rev-vdW-DF2//r²SCAN+rVV10 predicts that the reaction RuCp2 → C10H9Ru* + H* (by C-H scission; RuCp2 = bis(cyclopentadienyl)ruthenium) at a full inhibitor layer of acetic acid (bound by AcOH → C2H3O2* + ½ H2; 6.7 per nm²), less one molecule per cell, on clean Cu(111) surface (1.48 nm² cell) (remark: not checked against measurements; an unconfirmed saddle; the inhibitors move aside, over an unknown barrier) has an apparent activation energy relative to the separated reactants of 2.22 eV, an activation barrier relative to the adsorbed state of 2.73 eV and an inhibitor-induced shift in transition-state energy (inhibited minus uninhibited surface, each at its best site) of 1.76 eV.
optB88-vdW//r²SCAN+rVV10 predicts that the reaction O-H* + HfCpCl3 → O-HfCl3* + CpH (HfCpCl3 = trichloro(cyclopentadienyl)hafnium) on β-Si₃N₄(0001) surface terminated with 6.0 OH nm⁻² and 6.0 NH nm⁻² (1.50 nm² cell) (remark: r2SCAN+rVV10 missed its lab check on barriers; the slab has a lower form) has an apparent activation energy relative to the separated reactants of 0.41 eV.